{"compound": "rutile GeO2", "space_group": "P42/mnm", "system": "interstitial H, charge +1, no free-carrier scattering, 1e20 defects/cm³, averaged over directions", "method": "r²SCAN + T-matrix and Boltzmann transport", "remark": "this method missed its lab check on dopants that give free carriers; the defect's scattering is probably a little low", "relative lowering of the 300 K lattice thermal conductivity [%]": 8.3, "extra thermal resistivity at T = 300 K [m K/kW]": 1.7}